Within r²SCAN, an O atom (bonded to 3 In and 1 Zn; 3.37 Å from the defect) at an O vacancy holding one H (charge +1; as H on metal; the missing O was bonded to 4 In; nearest metals In at 2.0 Å, In at 2.5 Å, In at 2.6 Å, In at 3.4 Å and In at 4.2 Å) in amorphous indium gallium zinc oxide with an atomic ratio of In:Ga:Zn = 10:1:1 (remark: not checked against measurements; a learned potential made the glass; without the cell's charged background, about 0.2 eV higher per unit of positive charge; with the core hole its sign may differ) is found to have an initial-state O 1s core-level shift (CLS) from the mean O binding energy in the defect-free film of 0.68 eV and an initial-state ΔBE(O 1s) vs. the same atom without the defect of 0.12 eV.
Within r²SCAN, an O atom (bonded to 1 In and 3 Zn; to 4 Zn without the defect; 3.24 Å from the defect) at interstitial H (charge -1; as a hydroxyl; nearest metals Zn at 2.4 Å, Zn at 2.4 Å, In at 2.6 Å, In at 2.7 Å and Zn at 2.7 Å) in amorphous In-Zn-O with In:Zn = 1:2 (remark: not checked against measurements; a learned potential made the glass; it may ionize in a larger cell; metals trap two of the electrons, and in HSE06 such forms are almost never as stable as charge +1; includes a lasting rearrangement of the glass; without the cell's charged background, about 0.2 eV higher per unit of positive charge; with the core hole its sign may differ) is found to have an initial-state O 1s core-level shift (CLS) from the mean O binding energy in the defect-free film of -0.42 eV and an initial-state ΔBE(O 1s) vs. the same atom without the defect of -0.16 eV.
An O atom (of a hydroxyl; neighbours Zn at 2.06 Å (which has 4 O), Ga at 2.07 Å (6 O), In at 2.50 Å (4 O); H at 0.971 Å; 0.97 Å from the defect) at interstitial H (charge -1; as a hydroxyl; nearest metals Ga at 2.4 Å, Zn at 2.5 Å, In at 2.6 Å, Zn at 2.8 Å and Zn at 2.8 Å) in amorphous indium gallium zinc oxide with an atomic ratio of In:Ga:Zn = 1:3:2 was studied in r²SCAN (remark: not checked against measurements; a learned potential made the glass; metals trap two of the electrons, and in HSE06 such forms are almost never as stable as charge +1; without the cell's charged background, about 0.2 eV higher per unit of positive charge; with the core hole its sign may differ), where its initial-state O 1s core-level shift (CLS) from the mean O binding energy in the defect-free film equals 0.83 eV and its initial-state ΔBE(O 1s) vs. the same atom without the defect equals 0.91 eV.
An O atom (bonded to 1 In and 2 Zn; 3.09 Å from the defect) at an O vacancy holding one H (charge -1; as H on metal; the missing O was bonded to 1 In and 3 Zn; nearest metals Zn at 1.5 Å, Zn at 1.9 Å, In at 2.2 Å, Zn at 2.7 Å and Zn at 2.9 Å) in amorphous In-Zn-O with In:Zn = 1:3 was studied in r²SCAN (remark: not checked against measurements; a learned potential made the glass; it may ionize in a larger cell; metals trap two of the electrons, and in HSE06 such forms are almost never as stable as charge +1; without the cell's charged background, about 0.2 eV higher per unit of positive charge; with the core hole its sign may differ), where its initial-state O 1s core-level shift (CLS) from the mean O binding energy in the defect-free film equals -0.35 eV and its initial-state ΔBE(O 1s) vs. the same atom without the defect equals -0.04 eV.
Within r²SCAN, an O atom (bonded to 2 In and 1 Zn; 2.85 Å from the defect) at an O vacancy holding one H (charge -1; as H on metal; the missing O was bonded to 3 In and 1 Zn; nearest metals In at 1.8 Å, In at 2.2 Å, Zn at 2.2 Å, In at 2.3 Å and Zn at 3.7 Å) in amorphous indium gallium zinc oxide with an atomic ratio of In:Ga:Zn = 2:1:2 (remark: not checked against measurements; a learned potential made the glass; it may ionize in a larger cell; metals trap two of the electrons, and in HSE06 such forms are almost never as stable as charge +1; without the cell's charged background, about 0.2 eV higher per unit of positive charge; with the core hole its sign may differ) is found to have an initial-state O 1s core-level shift (CLS) from the mean O binding energy in the defect-free film of -0.23 eV and an initial-state ΔBE(O 1s) vs. the same atom without the defect of -0.06 eV.
Within r²SCAN, an O atom (bonded to 1 In and 2 Ga; 3.92 Å from the defect) at interstitial H (charge -1; as a hydroxyl; nearest metals Ga at 2.6 Å, Ga at 2.6 Å, Ga at 2.7 Å, Ga at 2.8 Å and Ga at 3.0 Å) in amorphous In-Ga-O with In:Ga = 1:5 (remark: not checked against measurements; a learned potential made the glass; metals trap two of the electrons, and in HSE06 such forms are almost never as stable as charge +1; includes a lasting rearrangement of the glass; without the cell's charged background, about 0.2 eV higher per unit of positive charge; with the core hole its sign may differ) is found to have an initial-state O 1s core-level shift (CLS) from the mean O binding energy in the defect-free film of 0.17 eV and an initial-state ΔBE(O 1s) vs. the same atom without the defect of 0.22 eV.
Within r²SCAN, an O atom (bonded to 2 In and 1 Ga; 2.60 Å from the defect) at an O vacancy (charge +2; the missing O was bonded to 2 In and 1 Ga; nearest metals Ga at 2.0 Å, In at 2.1 Å, In at 2.5 Å, In at 3.0 Å and In at 3.2 Å) in amorphous In-Ga-O with In:Ga = 1:2 (remark: not checked against measurements; a learned potential made the glass; without the cell's charged background, about 0.2 eV higher per unit of positive charge; with the core hole its sign may differ) is found to have an initial-state O 1s core-level shift (CLS) from the mean O binding energy in the defect-free film of 0.39 eV and an initial-state ΔBE(O 1s) vs. the same atom without the defect of 0.48 eV.
An O atom (bonded to 1 In and 2 Ga; 3.29 Å from the defect) at an O vacancy holding one H (charge +1; as H on metal; the missing O was bonded to 2 In and 2 Ga; nearest metals Ga at 1.9 Å, Ga at 2.4 Å, In at 2.4 Å, In at 2.8 Å and In at 3.4 Å) in amorphous indium gallium zinc oxide with an atomic ratio of In:Ga:Zn = 2:3:1 was studied in r²SCAN (remark: not checked against measurements; a learned potential made the glass; without the cell's charged background, about 0.2 eV higher per unit of positive charge; with the core hole its sign may differ), where its initial-state O 1s core-level shift (CLS) from the mean O binding energy in the defect-free film equals 0.23 eV and its initial-state ΔBE(O 1s) vs. the same atom without the defect equals 0.05 eV.
Within r²SCAN, an O atom (bonded to 1 In and 3 Zn; 2.78 Å from the defect) at an O vacancy holding two H (charge 0; as two H on metals; the missing O was bonded to 2 In and 2 Zn; nearest metals Zn at 1.8 Å, In at 2.2 Å, In at 2.4 Å, Zn at 2.6 Å and Ga at 3.3 Å) in amorphous indium gallium zinc oxide with an atomic ratio of In:Ga:Zn = 1:1:2 (remark: not checked against measurements; a learned potential made the glass; with the core hole its sign may differ) is found to have an initial-state O 1s core-level shift (CLS) from the mean O binding energy in the defect-free film of 0.09 eV and an initial-state ΔBE(O 1s) vs. the same atom without the defect of -0.08 eV.
An O atom (bonded to 2 In and 1 Ga; 2.76 Å from the defect) at an O vacancy holding two H (charge 0; as two H on metals; the missing O was bonded to 3 In and 1 Ga; nearest metals Ga at 1.9 Å, In at 2.3 Å, In at 2.4 Å, In at 2.8 Å and Zn at 3.3 Å) in a-InGaZnO$_{4}$ (low density, 5.53 g/cc) was studied in r²SCAN (remark: not checked against measurements; a learned potential made the glass; includes a lasting rearrangement of the glass; with the core hole its sign may differ), where its initial-state O 1s core-level shift (CLS) from the mean O binding energy in the defect-free film equals -0.22 eV and its initial-state ΔBE(O 1s) vs. the same atom without the defect equals 0.01 eV.
An O atom (bonded to 3 In and 1 Ga; 3.10 Å from the defect) at an O vacancy holding one H (charge +1; as H on metal; the missing O was bonded to 1 In and 2 Ga; nearest metals Ga at 1.6 Å, Ga at 2.8 Å, In at 2.8 Å, In at 2.9 Å and Zn at 3.2 Å) in amorphous In-Ga-Zn oxide (In:Ga:Zn = 1:2:1) was studied in r²SCAN (remark: not checked against measurements; a learned potential made the glass; without the cell's charged background, about 0.2 eV higher per unit of positive charge; with the core hole its sign may differ), where its initial-state O 1s core-level shift (CLS) from the mean O binding energy in the defect-free film equals 0.05 eV and its initial-state ΔBE(O 1s) vs. the same atom without the defect equals 0.04 eV.
An O atom (bonded to 1 In, 1 Ga and 1 Zn; 2.69 Å from the defect) at interstitial H (charge -1; as H on metal; nearest metals Ga at 1.8 Å, In at 1.9 Å, Ga at 2.8 Å, Ga at 3.0 Å and Zn at 3.2 Å) in amorphous indium gallium zinc oxide with an atomic ratio of In:Ga:Zn = 1:4:1 was studied in r²SCAN (remark: not checked against measurements; a learned potential made the glass; usually not the lowest form at this charge; without the cell's charged background, about 0.2 eV higher per unit of positive charge; with the core hole its sign may differ), where its initial-state O 1s core-level shift (CLS) from the mean O binding energy in the defect-free film equals -0.62 eV and its initial-state ΔBE(O 1s) vs. the same atom without the defect equals -0.19 eV.
Within r²SCAN, an O atom (bonded to 2 In and 1 Zn; 2.81 Å from the defect) at an O vacancy (charge 0; the missing O was bonded to 3 In; nearest metals In at 1.8 Å, In at 1.9 Å, In at 2.2 Å, Zn at 3.4 Å and Zn at 3.5 Å) in amorphous In-Zn-O with In:Zn = 5:1 (remark: not checked against measurements; a learned potential made the glass; it may ionize in a larger cell; includes a lasting rearrangement of the glass; with the core hole its sign may differ) is found to have an initial-state O 1s core-level shift (CLS) from the mean O binding energy in the defect-free film of -0.59 eV and an initial-state ΔBE(O 1s) vs. the same atom without the defect of 0.24 eV.
Within r²SCAN, an O atom (bonded to 1 In and 3 Zn; 3.15 Å from the defect) at interstitial H (charge +1; as a hydroxyl; nearest metals Zn at 2.5 Å, Zn at 2.5 Å, Zn at 2.5 Å, In at 2.7 Å and In at 2.8 Å) in amorphous In-Zn-O with In:Zn = 1:1 (remark: not checked against measurements; a learned potential made the glass; includes a lasting rearrangement of the glass; without the cell's charged background, about 0.2 eV higher per unit of positive charge; with the core hole its sign may differ) is found to have an initial-state O 1s core-level shift (CLS) from the mean O binding energy in the defect-free film of 0.80 eV and an initial-state ΔBE(O 1s) vs. the same atom without the defect of 0.29 eV.
Within r²SCAN, an O atom (bonded to 3 Ga; 3.20 Å from the defect) at an O vacancy holding one H (charge -1; as H on metal; the missing O was bonded to 2 Ga and 2 Zn; nearest metals Zn at 1.6 Å, Ga at 1.8 Å, Ga at 2.1 Å, Zn at 2.2 Å and Ga at 3.2 Å) in amorphous Ga-Zn oxide (Ga:Zn = 5:1) (remark: not checked against measurements; a learned potential made the glass; metals trap two of the electrons; without the cell's charged background, about 0.2 eV higher per unit of positive charge; with the core hole its sign may differ) is found to have an initial-state O 1s core-level shift (CLS) from the mean O binding energy in the defect-free film of -0.16 eV and an initial-state ΔBE(O 1s) vs. the same atom without the defect of -0.16 eV.
An O atom (bonded to 2 In and 1 Ga; 3.09 Å from the defect) at an O vacancy holding two H (charge +2; as one H on metal and a hydroxyl; the missing O was bonded to 2 In and 1 Ga; nearest metals In at 2.0 Å, In at 2.1 Å, Ga at 2.8 Å, Ga at 3.0 Å and Ga at 3.4 Å) in amorphous indium gallium zinc oxide with an atomic ratio of In:Ga:Zn = 3:2:1 was studied in r²SCAN (remark: not checked against measurements; a learned potential made the glass; without the cell's charged background, about 0.2 eV higher per unit of positive charge; with the core hole its sign may differ), where its initial-state O 1s core-level shift (CLS) from the mean O binding energy in the defect-free film equals -0.08 eV and its initial-state ΔBE(O 1s) vs. the same atom without the defect equals 0.07 eV.
Within r²SCAN, an O atom (bonded to 1 Ga and 3 Zn; 3.63 Å from the defect) at an O vacancy with one H 3.9 Å away (charge -1; as H on metal; the missing O was bonded to 4 Zn; the metals nearest to the vacant site are Zn at 1.6 Å, Zn at 1.8 Å, Zn at 1.9 Å, Zn at 2.1 Å and Zn at 2.9 Å) in amorphous Ga-Zn-O with Ga:Zn = 1:2 (remark: not checked against measurements; a learned potential made the glass; it may ionize in a larger cell; metals trap two of the electrons, and in HSE06 such forms are almost never as stable as charge +1; without the cell's charged background, about 0.2 eV higher per unit of positive charge; with the core hole its sign may differ) is found to have an initial-state O 1s core-level shift (CLS) from the mean O binding energy in the defect-free film of 0.25 eV and an initial-state ΔBE(O 1s) vs. the same atom without the defect of -0.23 eV.
An O atom (neighbours Ga at 1.84 Å (which has 4 O), Zn at 1.98 Å (4 O), Zn at 2.06 Å (4 O), Zn at 2.09 Å (4 O); 3.83 Å from the defect) at interstitial H (charge -1; as H on metal; nearest metals Zn at 1.6 Å, Zn at 1.7 Å, Ga at 3.3 Å, Zn at 3.4 Å and Zn at 3.5 Å) in amorphous Ga-Zn-O with Ga:Zn = 1:5 was studied in r²SCAN (remark: not checked against measurements; a learned potential made the glass; usually not the lowest form at this charge; includes a lasting rearrangement of the glass; without the cell's charged background, about 0.2 eV higher per unit of positive charge; with the core hole its sign may differ), where its initial-state O 1s core-level shift (CLS) from the mean O binding energy in the defect-free film equals 0.32 eV and its initial-state ΔBE(O 1s) vs. the same atom without the defect equals 0.85 eV.
An O atom (bonded to 3 In and 1 Zn; 3.81 Å from the defect) at interstitial H (charge -1; as a hydroxyl; nearest metals Ga at 2.2 Å, Zn at 2.3 Å, In at 2.4 Å, In at 3.0 Å and In at 3.0 Å) in amorphous indium gallium zinc oxide with an atomic ratio of In:Ga:Zn = 2:1:1 was studied in r²SCAN (remark: not checked against measurements; a learned potential made the glass; it may ionize in a larger cell; metals trap two of the electrons, and in HSE06 such forms are almost never as stable as charge +1; without the cell's charged background, about 0.2 eV higher per unit of positive charge; with the core hole its sign may differ), where its initial-state O 1s core-level shift (CLS) from the mean O binding energy in the defect-free film equals -0.83 eV and its initial-state ΔBE(O 1s) vs. the same atom without the defect equals 0.08 eV.
Within r²SCAN, an O atom (bonded to 3 Ga; 3.62 Å from the defect) at an O vacancy (charge +2; the missing O was bonded to 3 Ga; nearest metals Ga at 1.4 Å, Ga at 2.0 Å, Ga at 2.3 Å, Ga at 2.7 Å and Ga at 3.3 Å) in a-Ga$_{2}$O$_{3}$ (remark: not checked against measurements; a learned potential made the glass; without the cell's charged background, about 0.2 eV higher per unit of positive charge; with the core hole its sign may differ) is found to have an initial-state O 1s core-level shift (CLS) from the mean O binding energy in the defect-free film of -0.02 eV and an initial-state ΔBE(O 1s) vs. the same atom without the defect of -0.29 eV.
An O atom (bonded to 1 In and 2 Ga; 2.30 Å from the defect) at interstitial H (charge -1; as a hydroxyl; nearest metals Ga at 2.4 Å, In at 2.5 Å, In at 2.6 Å, Ga at 2.9 Å and In at 3.1 Å) in amorphous In-Ga-Zn oxide (In:Ga:Zn = 3:1:1) was studied in r²SCAN (remark: not checked against measurements; a learned potential made the glass; it may ionize in a larger cell; metals trap two of the electrons, and in HSE06 such forms are almost never as stable as charge +1; includes a lasting rearrangement of the glass; without the cell's charged background, about 0.2 eV higher per unit of positive charge; with the core hole its sign may differ), where its initial-state O 1s core-level shift (CLS) from the mean O binding energy in the defect-free film equals -0.35 eV and its initial-state ΔBE(O 1s) vs. the same atom without the defect equals -0.01 eV.
An O atom (bonded to 4 In; 3.79 Å from the defect) at interstitial H (charge -1; as H on metal; nearest metals In at 1.8 Å, In at 2.1 Å, In at 2.4 Å, Zn at 3.0 Å and Zn at 3.1 Å) in amorphous In-Zn-O with In:Zn = 2:1 was studied in r²SCAN (remark: not checked against measurements; a learned potential made the glass; usually not the lowest form at this charge; without the cell's charged background, about 0.2 eV higher per unit of positive charge; with the core hole its sign may differ), where its initial-state O 1s core-level shift (CLS) from the mean O binding energy in the defect-free film equals -0.45 eV and its initial-state ΔBE(O 1s) vs. the same atom without the defect equals 0.03 eV.
Within r²SCAN, an O atom (bonded to 2 In and 1 Ga; 2.84 Å from the defect) at interstitial H (charge -1; as a hydroxyl; nearest metals In at 2.5 Å, In at 2.7 Å, In at 2.7 Å, In at 2.7 Å and In at 2.8 Å) in amorphous In-Ga-O with In:Ga = 2:1 (remark: not checked against measurements; a learned potential made the glass; metals trap two of the electrons, and in HSE06 such forms are almost never as stable as charge +1; includes a lasting rearrangement of the glass; without the cell's charged background, about 0.2 eV higher per unit of positive charge; with the core hole its sign may differ) is found to have an initial-state O 1s core-level shift (CLS) from the mean O binding energy in the defect-free film of -0.10 eV and an initial-state ΔBE(O 1s) vs. the same atom without the defect of -0.10 eV.
Within r²SCAN, an O atom (bonded to 2 In and 1 Ga; 2.85 Å from the defect) at an O vacancy with one H 4.0 Å away (charge -1; as H on metal; the missing O was bonded to 4 In; the metals nearest to the vacant site are In at 1.7 Å, In at 1.9 Å, In at 2.0 Å, Zn at 3.7 Å and Ga at 3.8 Å) in amorphous indium gallium zinc oxide with an atomic ratio of In:Ga:Zn = 4:1:1 (remark: not checked against measurements; a learned potential made the glass; metals trap two of the electrons, and in HSE06 such forms are almost never as stable as charge +1; without the cell's charged background, about 0.2 eV higher per unit of positive charge; with the core hole its sign may differ) is found to have an initial-state O 1s core-level shift (CLS) from the mean O binding energy in the defect-free film of 0.30 eV and an initial-state ΔBE(O 1s) vs. the same atom without the defect of 0.07 eV.